Crystal & Symmetry & Theory & Result \\
\hline
Ga2O12RuSr6 & C2/m & r2SCAN meta-GGA & u_rms(Sr) along a at 298 K 0.086 Å; b-axis RMS displacement of Sr at 298 K 0.087 Å; √⟨u_c²⟩ of Sr at 298 K 0.071 Å; u_rms(Ga) along a at 298 K 0.060 Å; b-axis RMS displacement of Ga at 298 K 0.061 Å; √⟨u_c²⟩ of Ga at 298 K 0.066 Å \\
Na2O7Si2Zn2 & Ama2 & r2SCAN meta-GGA & u_rms(Na) along a at 298 K 0.115 Å; b-axis RMS displacement of Na at 298 K 0.139 Å; √⟨u_c²⟩ of Na at 298 K 0.114 Å; u_rms(Zn) along a at 298 K 0.092 Å; b-axis RMS displacement of Zn at 298 K 0.085 Å; √⟨u_c²⟩ of Zn at 298 K 0.085 Å \\
Ba2O7Ta2 & Cmcm & r2SCAN meta-GGA & u_rms(Ba) along a at 298 K 0.069 Å; b-axis RMS displacement of Ba at 298 K 0.108 Å; √⟨u_c²⟩ of Ba at 298 K 0.084 Å; u_rms(Ta) along a at 298 K 0.058 Å; b-axis RMS displacement of Ta at 298 K 0.066 Å; √⟨u_c²⟩ of Ta at 298 K 0.060 Å \\
Al3Er3Ge2Ni & P-62m & r2SCAN meta-GGA & √⟨u_c²⟩ of Er at 298 K 0.070 Å; r.m.s. amplitude of thermal vibration of Er transverse to the c-axis at T = 298 K 0.072 Å; √⟨u_c²⟩ of Ni at 298 K 0.073 Å; r.m.s. amplitude of thermal vibration of Ni transverse to the c-axis at T = 298 K 0.087 Å; √⟨u_c²⟩ of Al at 298 K 0.081 Å; r.m.s. amplitude of thermal vibration of Al transverse to the c-axis at T = 298 K 0.080 Å \\
BaFeO10Si4 & P21212 & r2SCAN+U & u_rms(Ba) along a at 298 K 0.129 Å; b-axis RMS displacement of Ba at 298 K 0.117 Å; √⟨u_c²⟩ of Ba at 298 K 0.093 Å; u_rms(Fe) along a at 298 K 0.074 Å; b-axis RMS displacement of Fe at 298 K 0.074 Å; √⟨u_c²⟩ of Fe at 298 K 0.115 Å \\
MgZn2O3 & Imm2 & r2SCAN meta-GGA & u_rms(O) along a at 298 K 0.083 Å; b-axis RMS displacement of O at 298 K 0.081 Å; √⟨u_c²⟩ of O at 298 K 0.082 Å \\
B6LiSi & Cmce & r2SCAN meta-GGA & u_rms(B) along a at 298 K 0.060 Å; b-axis RMS displacement of B at 298 K 0.060 Å; √⟨u_c²⟩ of B at 298 K 0.058 Å \\
FeGeTa & Pnma & r2SCAN meta-GGA & u_rms(Ge) along a at 298 K 0.065 Å; b-axis RMS displacement of Ge at 298 K 0.064 Å; √⟨u_c²⟩ of Ge at 298 K 0.070 Å \\
MgNaO6WY & P21 & r2SCAN meta-GGA & u_rms(O) along a at 298 K 0.079 Å; b-axis RMS displacement of O at 298 K 0.079 Å; √⟨u_c²⟩ of O at 298 K 0.079 Å \\
Ba3MoO9Ta2 & P-3m1 & r2SCAN+U & √⟨u_c²⟩ of O at 298 K 0.079 Å; r.m.s. amplitude of thermal vibration of O transverse to the c-axis at T = 298 K 0.079 Å \\
Au2Cs2S4Sn & Fddd & r2SCAN+rVV10 & u_rms(Sn) along a at 298 K 0.125 Å; b-axis RMS displacement of Sn at 298 K 0.129 Å; √⟨u_c²⟩ of Sn at 298 K 0.136 Å; u_rms(S) along a at 298 K 0.136 Å; b-axis RMS displacement of S at 298 K 0.145 Å; √⟨u_c²⟩ of S at 298 K 0.157 Å \\
HfS3Sn & Pnma & r2SCAN+rVV10 & u_rms(S) along a at 298 K 0.123 Å; b-axis RMS displacement of S at 298 K 0.090 Å; √⟨u_c²⟩ of S at 298 K 0.103 Å \\
BaO8PtV2 & P-3 & r2SCAN meta-GGA & √⟨u_c²⟩ of O at 298 K 0.112 Å; r.m.s. amplitude of thermal vibration of O transverse to the c-axis at T = 298 K 0.104 Å \\
F7IrLa & P21/c & r2SCAN meta-GGA & u_rms(La) along a at 298 K 0.081 Å; b-axis RMS displacement of La at 298 K 0.088 Å; √⟨u_c²⟩ of La at 298 K 0.085 Å; u_rms(Ir) along a at 298 K 0.086 Å; b-axis RMS displacement of Ir at 298 K 0.087 Å; √⟨u_c²⟩ of Ir at 298 K 0.079 Å \\
Ca2O6ScTa & P21/c & r2SCAN meta-GGA & u_rms(Ca) along a at 298 K 0.082 Å; b-axis RMS displacement of Ca at 298 K 0.079 Å; √⟨u_c²⟩ of Ca at 298 K 0.086 Å; u_rms(Sc) along a at 298 K 0.063 Å; b-axis RMS displacement of Sc at 298 K 0.061 Å; √⟨u_c²⟩ of Sc at 298 K 0.064 Å \\
Te & R-3 & r2SCAN+rVV10 & √⟨u_c²⟩ of Te at 298 K 0.144 Å; r.m.s. amplitude of thermal vibration of Te transverse to the c-axis at T = 298 K 0.130 Å \\
CuMgO8S2 & P21/c & r2SCAN meta-GGA & u_rms(S) along a at 298 K 0.074 Å; b-axis RMS displacement of S at 298 K 0.069 Å; √⟨u_c²⟩ of S at 298 K 0.071 Å; u_rms(O) along a at 298 K 0.101 Å; b-axis RMS displacement of O at 298 K 0.098 Å; √⟨u_c²⟩ of O at 298 K 0.093 Å \\
Bi2Ca2Sr & P-3m1 & r2SCAN+rVV10 & √⟨u_c²⟩ of Sr at 298 K 0.117 Å; r.m.s. amplitude of thermal vibration of Sr transverse to the c-axis at T = 298 K 0.126 Å; √⟨u_c²⟩ of Ca at 298 K 0.132 Å; r.m.s. amplitude of thermal vibration of Ca transverse to the c-axis at T = 298 K 0.117 Å; √⟨u_c²⟩ of Bi at 298 K 0.123 Å; r.m.s. amplitude of thermal vibration of Bi transverse to the c-axis at T = 298 K 0.110 Å \\
Cd4HgO5 & C2/m & r2SCAN meta-GGA & u_rms(Hg) along a at 298 K 0.086 Å; b-axis RMS displacement of Hg at 298 K 0.090 Å; √⟨u_c²⟩ of Hg at 298 K 0.085 Å; u_rms(Cd) along a at 298 K 0.083 Å; b-axis RMS displacement of Cd at 298 K 0.085 Å; √⟨u_c²⟩ of Cd at 298 K 0.083 Å \\
Cd2HgMgS4 & I-42m & r2SCAN+rVV10 & √⟨u_c²⟩ of S at 298 K 0.119 Å; r.m.s. amplitude of thermal vibration of S transverse to the c-axis at T = 298 K 0.120 Å \\
Cu3S3Sc & R-3 & r2SCAN meta-GGA & √⟨u_c²⟩ of Cu at 298 K 0.124 Å; r.m.s. amplitude of thermal vibration of Cu transverse to the c-axis at T = 298 K 0.117 Å; √⟨u_c²⟩ of Sc at 298 K 0.090 Å; r.m.s. amplitude of thermal vibration of Sc transverse to the c-axis at T = 298 K 0.090 Å; √⟨u_c²⟩ of S at 298 K 0.087 Å; r.m.s. amplitude of thermal vibration of S transverse to the c-axis at T = 298 K 0.086 Å \\
AsCaSbSrZn & Cmc21 & r2SCAN+rVV10 & u_rms(Zn) along a at 298 K 0.102 Å; b-axis RMS displacement of Zn at 298 K 0.108 Å; √⟨u_c²⟩ of Zn at 298 K 0.120 Å; u_rms(Sb) along a at 298 K 0.086 Å; b-axis RMS displacement of Sb at 298 K 0.097 Å; √⟨u_c²⟩ of Sb at 298 K 0.095 Å \\
As2CuYZn & P3m1 & r2SCAN meta-GGA & √⟨u_c²⟩ of Y at 298 K 0.090 Å; r.m.s. amplitude of thermal vibration of Y transverse to the c-axis at T = 298 K 0.085 Å; √⟨u_c²⟩ of Cu at 298 K 0.137 Å; r.m.s. amplitude of thermal vibration of Cu transverse to the c-axis at T = 298 K 0.111 Å; √⟨u_c²⟩ of Zn at 298 K 0.102 Å; r.m.s. amplitude of thermal vibration of Zn transverse to the c-axis at T = 298 K 0.110 Å \\
Cu3Nb2O8 & P-1 & r2SCAN meta-GGA & u_rms(Cu) along a at 298 K 0.076 Å; b-axis RMS displacement of Cu at 298 K 0.069 Å; √⟨u_c²⟩ of Cu at 298 K 0.092 Å; u_rms(Nb) along a at 298 K 0.062 Å; b-axis RMS displacement of Nb at 298 K 0.063 Å; √⟨u_c²⟩ of Nb at 298 K 0.074 Å \\